Calculations on aluminum as a solute on the (111) face of copper (Cu) (Fm-3m) (stepped (557) surface, unreconstructed, close-packed {100}-faceted steps, 12.4 Å terraces, atomic Al adsorbed at fcc terrace sites 7.6 Å apart parallel to the step) with PBEsol (remark: not checked against measurements; on a coarse k-mesh) yield an E − E(adatom at its most stable terrace site) of 0.03 eV.